Simulation summary

Q: What does HSE06 on r2SCAN geometries give for a Zn atom (with a share of the trapped electrons; neighbours O at 1.92, 1.96 and 2.01 Å; nearest metal In at 2.63 Å; 2.15 Å from the defect) at an O vacancy holding one H (charge -1; as H on metal; the missing O was bonded to 2 In and 1 Zn; nearest metals In at 1.9 Å, Zn at 2.2 Å, In at 2.2 Å, Ga at 3.3 Å and Ga at 3.6 Å) in a-InGaZnO4 (remark: such values missed their lab check; a learned potential made the glass; it may ionize in a larger cell; metals trap two of the electrons, and in HSE06 such forms are almost never as stable as charge +1; includes a lasting rearrangement of the glass)?
A: The ⁶⁷Zn quadrupole coupling constant (C_Q) is -16.4 MHz and the η (EFG) is 0.62.